Relaxed structures from a DFT study of the etch step *GaBr + HBr(g) → *GaBr-Br + H (on 1 N), where Br is shared with Ga (HBr splitting its H-Br bond; once the site has reacted with 1 HBr) on bare GaN(10-10)

They can include metastable forms, forms that only their symmetry keeps from distorting, and reference structures, such as a clean host or a free molecule. Many lattices were held, and may come from another functional. Learned potentials proposed many of the starting structures, and made any amorphous part.

A slab (2 Br, 48 Ga, 2 H and 48 N atoms), relaxed in r2SCAN+rVV10 with the first 48 atoms held:
100
Lattice="10.8451 0 0 -4.9375 9.0948 0 0 0 25" pbc="T T F"
N 8.517 0.959 6
N 0.464 2.475 6
N 3.256 3.991 6
N 6.048 5.507 6
N -2.005 7.022 6
N 0.787 8.538 6
Ga 1.319 0.9 6.248
Ga 4.111 2.416 6.248
Ga 6.903 3.932 6.249
Ga -1.15 5.448 6.248
Ga 1.642 6.963 6.248
Ga 4.434 8.479 6.248
Ga 6.825 0.746 6.797
Ga -1.228 2.262 6.797
Ga 1.564 3.777 6.797
Ga 4.356 5.293 6.797
Ga -3.697 6.809 6.797
Ga -0.904 8.325 6.797
N 3.105 0.939 6.881
N 5.897 2.455 6.882
N -2.155 3.97 6.882
N 0.637 5.486 6.881
N 3.429 7.002 6.881
N -4.624 8.518 6.881
N 7.118 0.207 8.729
N -0.935 1.723 8.729
N 1.857 3.238 8.729
N 4.649 4.754 8.729
N -3.404 6.27 8.729
N -0.612 7.786 8.729
Ga -0.011 0.02 8.779
Ga 2.781 1.536 8.779
Ga 5.574 3.052 8.779
Ga -2.48 4.567 8.779
Ga 0.313 6.083 8.779
Ga 3.105 7.599 8.779
N 1.699 0.199 9.649
Ga 8.215 1.515 9.622
N 4.491 1.715 9.649
Ga 0.163 3.03 9.622
N 7.283 3.232 9.65
Ga 2.955 4.546 9.622
N -0.77 4.747 9.649
Ga 5.747 6.062 9.622
N 2.023 6.262 9.649
Ga -2.306 7.577 9.622
N 4.815 7.778 9.649
Ga 0.486 9.093 9.622
Ga 1.39 0.756 11.493
N 8.506 0.954 11.501
Ga 4.188 2.292 11.495
N 0.465 2.472 11.484
Ga 6.978 3.79 11.513
N 3.269 4.003 11.488
Ga -1.086 5.307 11.505
N 6.057 5.51 11.495
Ga 1.727 6.826 11.505
N -2.025 7.015 11.468
Ga 4.516 8.332 11.511
N 0.792 8.54 11.464
Ga 1.552 3.821 12.337
Ga -0.919 8.333 12.321
Ga 6.789 0.754 12.394
N 3.095 0.963 12.4
Ga 9.591 2.301 12.354
N 5.867 2.467 12.418
N 8.667 4.002 12.415
Ga 4.364 5.343 12.402
N 0.623 5.507 12.377
Ga -3.703 6.82 12.434
N 3.416 7.035 12.403
N -4.615 8.543 12.404
N -0.607 7.77 14.123
Ga 2.791 1.515 14.223
N -0.901 1.686 14.249
N 7.082 0.16 14.302
Ga 5.63 3.075 14.293
N 1.878 3.208 14.261
N 4.679 4.752 14.266
Ga 0.33 6.06 14.283
N -3.394 6.281 14.326
Ga 3.147 7.564 14.343
Ga 5.862 9.03 14.274
Ga 8.359 4.558 14.365
Ga 8.15 1.614 14.888
Ga 0.068 3.196 14.866
Ga 2.894 4.715 14.883
N 1.721 0.17 15.124
N 4.502 1.693 15.124
N 7.302 3.191 15.113
N -0.771 4.772 15.117
N 2.007 6.272 15.108
Ga -2.238 7.586 15.094
N 4.809 7.799 15.145
Ga 0.414 9.043 15.101
Ga 5.697 6.16 15.259
H 1.571 0.432 16.099
H 4.35 1.955 16.099
Br -0.707 8.076 17.172
Br 5.979 5.436 17.462

A slab (2 Br, 48 Ga, 2 H and 48 N atoms), relaxed in r2SCAN+rVV10 with the first 48 atoms held:
100
Lattice="10.8451 0 0 -4.9375 9.0948 0 0 0 25" pbc="T T F"
N 8.517 0.959 6
N 0.464 2.475 6
N 3.256 3.991 6
N 6.048 5.507 6
N -2.005 7.022 6
N 0.787 8.538 6
Ga 1.319 0.9 6.248
Ga 4.111 2.416 6.248
Ga 6.903 3.932 6.249
Ga -1.15 5.448 6.248
Ga 1.642 6.963 6.248
Ga 4.434 8.479 6.248
Ga 6.825 0.746 6.797
Ga -1.228 2.262 6.797
Ga 1.564 3.777 6.797
Ga 4.356 5.293 6.797
Ga -3.697 6.809 6.797
Ga -0.904 8.325 6.797
N 3.105 0.939 6.881
N 5.897 2.455 6.882
N -2.155 3.97 6.882
N 0.637 5.486 6.881
N 3.429 7.002 6.881
N -4.624 8.518 6.881
N 7.118 0.207 8.729
N -0.935 1.723 8.729
N 1.857 3.238 8.729
N 4.649 4.754 8.729
N -3.404 6.27 8.729
N -0.612 7.786 8.729
Ga -0.011 0.02 8.779
Ga 2.781 1.536 8.779
Ga 5.574 3.052 8.779
Ga -2.48 4.567 8.779
Ga 0.313 6.083 8.779
Ga 3.105 7.599 8.779
N 1.699 0.199 9.649
Ga 8.215 1.515 9.622
N 4.491 1.715 9.649
Ga 0.163 3.03 9.622
N 7.283 3.232 9.65
Ga 2.955 4.546 9.622
N -0.77 4.747 9.649
Ga 5.747 6.062 9.622
N 2.023 6.262 9.649
Ga -2.306 7.577 9.622
N 4.815 7.778 9.649
Ga 0.486 9.093 9.622
Ga 1.398 0.759 11.497
N 8.513 0.956 11.479
Ga 4.185 2.277 11.497
N 0.467 2.474 11.487
Ga 6.98 3.79 11.506
N 3.256 3.991 11.488
Ga -1.079 5.31 11.511
N 6.053 5.508 11.479
Ga 1.718 6.831 11.511
N -1.995 7.032 11.481
Ga 4.512 8.338 11.505
N 0.774 8.536 11.481
Ga 1.536 3.832 12.347
Ga 6.799 0.754 12.373
N 3.098 0.953 12.41
Ga 9.589 2.294 12.351
N 5.871 2.471 12.402
N 8.669 3.995 12.403
Ga 4.345 5.339 12.353
N 0.615 5.527 12.405
Ga -3.689 6.836 12.372
N 3.419 7.035 12.404
Ga -0.905 8.327 12.426
N -4.623 8.549 12.402
N 7.113 0.19 14.221
Ga 2.797 1.506 14.232
N -3.388 6.266 14.219
N 9.92 1.688 14.255
Ga 5.631 3.045 14.274
N 1.875 3.203 14.255
Ga 8.364 4.55 14.343
N 4.67 4.728 14.257
Ga 0.309 6.086 14.346
Ga 3.123 7.589 14.343
N -0.622 7.802 14.301
Ga 5.87 9.059 14.275
Ga 8.121 1.636 14.908
Ga 0.068 3.185 14.862
Ga 2.872 4.709 14.863
Ga 5.698 6.204 14.915
N 1.706 0.191 15.108
N 4.495 1.703 15.108
N 7.277 3.229 15.142
N -0.774 4.751 15.106
N 2.02 6.27 15.105
N 4.821 7.78 15.145
Ga -2.315 7.549 15.207
Ga 0.515 9.082 15.207
H 1.549 0.432 16.088
H 4.38 1.966 16.088
Br -2.487 6.976 17.446
Br 1.065 8.907 17.45

A slab (2 Br, 48 Ga, 2 H and 48 N atoms), relaxed in r2SCAN+rVV10 with the first 48 atoms held:
100
Lattice="10.8451 0 0 -4.9375 9.0948 0 0 0 25" pbc="T T F"
N 8.517 0.959 6
N 0.464 2.475 6
N 3.256 3.991 6
N 6.048 5.507 6
N -2.005 7.022 6
N 0.787 8.538 6
Ga 1.319 0.9 6.248
Ga 4.111 2.416 6.248
Ga 6.903 3.932 6.249
Ga -1.15 5.448 6.248
Ga 1.642 6.963 6.248
Ga 4.434 8.479 6.248
Ga 6.825 0.746 6.797
Ga -1.228 2.262 6.797
Ga 1.564 3.777 6.797
Ga 4.356 5.293 6.797
Ga -3.697 6.809 6.797
Ga -0.904 8.325 6.797
N 3.105 0.939 6.881
N 5.897 2.455 6.882
N -2.155 3.97 6.882
N 0.637 5.486 6.881
N 3.429 7.002 6.881
N -4.624 8.518 6.881
N 7.118 0.207 8.729
N -0.935 1.723 8.729
N 1.857 3.238 8.729
N 4.649 4.754 8.729
N -3.404 6.27 8.729
N -0.612 7.786 8.729
Ga -0.011 0.02 8.779
Ga 2.781 1.536 8.779
Ga 5.574 3.052 8.779
Ga -2.48 4.567 8.779
Ga 0.313 6.083 8.779
Ga 3.105 7.599 8.779
N 1.699 0.199 9.649
Ga 8.215 1.515 9.622
N 4.491 1.715 9.649
Ga 0.163 3.03 9.622
N 7.283 3.232 9.65
Ga 2.955 4.546 9.622
N -0.77 4.747 9.649
Ga 5.747 6.062 9.622
N 2.023 6.262 9.649
Ga -2.306 7.577 9.622
N 4.815 7.778 9.649
Ga 0.486 9.093 9.622
Ga 1.397 0.761 11.496
N 8.511 0.953 11.485
Ga 4.193 2.27 11.509
N 0.464 2.474 11.48
Ga 6.975 3.786 11.51
N 3.26 3.987 11.482
Ga -1.073 5.309 11.509
N 6.054 5.51 11.481
Ga 1.721 6.832 11.51
N -1.997 7.027 11.482
Ga 4.508 8.335 11.506
N 0.781 8.539 11.486
Ga 9.591 2.295 12.34
Ga 1.543 3.823 12.342
Ga 6.795 0.769 12.382
N 3.084 0.95 12.399
N 5.881 2.479 12.409
N 8.672 3.997 12.401
Ga 4.345 5.329 12.352
N 0.622 5.522 12.402
Ga -3.693 6.836 12.366
N 3.419 7.032 12.412
Ga -0.913 8.34 12.404
N -4.626 8.545 12.404
N -0.918 1.692 14.244
N 1.871 3.199 14.236
N 4.67 4.726 14.245
N -3.392 6.263 14.24
N 7.121 0.183 14.26
Ga 2.854 1.524 14.264
Ga 5.583 3.005 14.347
Ga 8.368 4.542 14.329
Ga 0.331 6.077 14.335
N -0.607 7.786 14.279
Ga 5.87 9.063 14.27
Ga 3.117 7.573 14.35
Ga 0.076 3.194 14.84
Ga 8.132 1.657 14.883
Ga 2.883 4.677 14.873
Ga 5.673 6.2 14.887
Ga 5.37 0.115 15.08
N 1.706 0.186 15.101
N 7.281 3.235 15.143
N -0.774 4.759 15.111
N 2.03 6.247 15.127
Ga -2.31 7.574 15.124
N 4.473 1.726 15.154
N 4.821 7.785 15.159
H 1.57 0.441 16.08
Br -2.205 7.074 17.483
Br 0.929 8.541 17.516
H -0.469 7.854 17.568

A slab (2 Br, 48 Ga, 2 H and 48 N atoms), relaxed in r2SCAN+rVV10 with the first 48 atoms held:
100
Lattice="10.8451 0 0 -4.9375 9.0948 0 0 0 25" pbc="T T F"
N 8.517 0.959 6
N 0.464 2.475 6
N 3.256 3.991 6
N 6.048 5.507 6
N -2.005 7.022 6
N 0.787 8.538 6
Ga 1.319 0.9 6.248
Ga 4.111 2.416 6.248
Ga 6.903 3.932 6.249
Ga -1.15 5.448 6.248
Ga 1.642 6.963 6.248
Ga 4.434 8.479 6.248
Ga 6.825 0.746 6.797
Ga -1.228 2.262 6.797
Ga 1.564 3.777 6.797
Ga 4.356 5.293 6.797
Ga -3.697 6.809 6.797
Ga -0.904 8.325 6.797
N 3.105 0.939 6.881
N 5.897 2.455 6.882
N -2.155 3.97 6.882
N 0.637 5.486 6.881
N 3.429 7.002 6.881
N -4.624 8.518 6.881
N 7.118 0.207 8.729
N -0.935 1.723 8.729
N 1.857 3.238 8.729
N 4.649 4.754 8.729
N -3.404 6.27 8.729
N -0.612 7.786 8.729
Ga -0.011 0.02 8.779
Ga 2.781 1.536 8.779
Ga 5.574 3.052 8.779
Ga -2.48 4.567 8.779
Ga 0.313 6.083 8.779
Ga 3.105 7.599 8.779
N 1.699 0.199 9.649
Ga 8.215 1.515 9.622
N 4.491 1.715 9.649
Ga 0.163 3.03 9.622
N 7.283 3.232 9.65
Ga 2.955 4.546 9.622
N -0.77 4.747 9.649
Ga 5.747 6.062 9.622
N 2.023 6.262 9.649
Ga -2.306 7.577 9.622
N 4.815 7.778 9.649
Ga 0.486 9.093 9.622
Ga 1.398 0.762 11.499
N 8.515 0.953 11.479
Ga 4.191 2.27 11.509
N 0.467 2.476 11.483
Ga 6.976 3.789 11.512
N 3.26 3.987 11.483
Ga -1.074 5.307 11.511
N 6.053 5.511 11.481
Ga 1.717 6.832 11.508
N -1.999 7.023 11.477
Ga 4.512 8.333 11.505
N 0.774 8.538 11.486
Ga 9.592 2.296 12.341
Ga 1.547 3.822 12.345
Ga 6.797 0.774 12.362
N 3.085 0.956 12.409
N 5.877 2.482 12.414
N 8.672 3.996 12.405
Ga 4.349 5.324 12.356
N 0.626 5.522 12.408
Ga -3.691 6.834 12.372
N 3.418 7.026 12.406
Ga -0.927 8.336 12.403
N -4.625 8.544 12.4
N 7.126 0.184 14.232
N -0.918 1.69 14.241
N 1.882 3.213 14.247
N -3.39 6.266 14.23
Ga 2.854 1.524 14.28
Ga 8.366 4.548 14.341
N 4.664 4.73 14.261
Ga 0.321 6.078 14.336
Ga 3.127 7.578 14.325
N -0.628 7.775 14.273
Ga 5.876 9.061 14.269
Ga 5.583 3.006 14.355
Ga 0.079 3.188 14.84
Ga 8.132 1.655 14.877
Ga 2.877 4.702 14.885
Ga 5.689 6.203 14.902
Ga 5.364 0.103 15.003
N 1.705 0.195 15.098
N 7.281 3.232 15.147
N -0.769 4.751 15.111
N 4.818 7.785 15.15
N 4.486 1.71 15.18
N 2.021 6.282 15.157
Ga -2.32 7.562 15.188
H 1.559 0.435 16.08
Br 1.216 8.212 17.367
Br -2.4 7.053 17.468
H 5.523 0.166 18.12

A slab (2 Br, 48 Ga, 2 H and 48 N atoms), relaxed in r2SCAN+rVV10 with the first 48 atoms held:
100
Lattice="10.8451 0 0 -4.9375 9.0948 0 0 0 25" pbc="T T F"
N 8.517 0.959 6
N 0.464 2.475 6
N 3.256 3.991 6
N 6.048 5.507 6
N -2.005 7.022 6
N 0.787 8.538 6
Ga 1.319 0.9 6.248
Ga 4.111 2.416 6.248
Ga 6.903 3.932 6.249
Ga -1.15 5.448 6.248
Ga 1.642 6.963 6.248
Ga 4.434 8.479 6.248
Ga 6.825 0.746 6.797
Ga -1.228 2.262 6.797
Ga 1.564 3.777 6.797
Ga 4.356 5.293 6.797
Ga -3.697 6.809 6.797
Ga -0.904 8.325 6.797
N 3.105 0.939 6.881
N 5.897 2.455 6.882
N -2.155 3.97 6.882
N 0.637 5.486 6.881
N 3.429 7.002 6.881
N -4.624 8.518 6.881
N 7.118 0.207 8.729
N -0.935 1.723 8.729
N 1.857 3.238 8.729
N 4.649 4.754 8.729
N -3.404 6.27 8.729
N -0.612 7.786 8.729
Ga -0.011 0.02 8.779
Ga 2.781 1.536 8.779
Ga 5.574 3.052 8.779
Ga -2.48 4.567 8.779
Ga 0.313 6.083 8.779
Ga 3.105 7.599 8.779
N 1.699 0.199 9.649
Ga 8.215 1.515 9.622
N 4.491 1.715 9.649
Ga 0.163 3.03 9.622
N 7.283 3.232 9.65
Ga 2.955 4.546 9.622
N -0.77 4.747 9.649
Ga 5.747 6.062 9.622
N 2.023 6.262 9.649
Ga -2.306 7.577 9.622
N 4.815 7.778 9.649
Ga 0.486 9.093 9.622
Ga 1.398 0.759 11.497
N 8.513 0.956 11.477
Ga 4.185 2.277 11.497
N 0.466 2.474 11.487
Ga 6.979 3.79 11.506
N 3.256 3.991 11.487
Ga -1.079 5.309 11.511
N 6.053 5.509 11.479
Ga 1.718 6.831 11.51
N -1.995 7.032 11.481
Ga 4.512 8.338 11.505
N 0.774 8.536 11.48
Ga 1.536 3.831 12.346
Ga 6.799 0.754 12.37
N 3.098 0.953 12.411
Ga 9.588 2.294 12.351
N 5.87 2.47 12.402
N 8.668 3.994 12.404
Ga 4.345 5.339 12.352
N 0.615 5.526 12.405
Ga -3.689 6.836 12.374
N 3.419 7.034 12.403
Ga -0.904 8.327 12.426
N -4.623 8.548 12.402
N 7.114 0.19 14.215
Ga 2.797 1.505 14.233
N -3.388 6.266 14.223
N 9.918 1.687 14.255
Ga 5.631 3.045 14.274
N 1.875 3.202 14.255
Ga 8.364 4.549 14.343
N 4.669 4.727 14.255
Ga 0.309 6.085 14.346
Ga 3.122 7.588 14.342
N -0.62 7.802 14.301
Ga 5.869 9.058 14.275
Ga 8.119 1.634 14.911
Ga 0.068 3.183 14.861
Ga 2.871 4.708 14.863
Ga 5.696 6.203 14.911
N 1.705 0.19 15.108
N 4.495 1.702 15.108
N 7.276 3.229 15.142
N -0.775 4.75 15.106
N 2.02 6.269 15.104
N 4.82 7.779 15.144
Ga -2.313 7.55 15.208
Ga 0.518 9.083 15.205
H 1.547 0.432 16.088
H 4.382 1.966 16.089
Br 1.112 8.93 17.44
Br -2.449 6.992 17.452
